First-principles data

V2PtSi2 in P4/mbm was studied in r2SCAN meta-GGA, where its principal component of the electric field gradient at the platinum site equals 0.86 ×10²¹ V/m² and its η of the EFG at Pt equals 0.00.

Within r2SCAN meta-GGA, Ca2Ir2In3 in C2/m, No. 12 is found to have a principal component of the electric field gradient at the iridium site of -20.7 ×10²¹ V/m² and a η of the EFG at Ir of 0.74.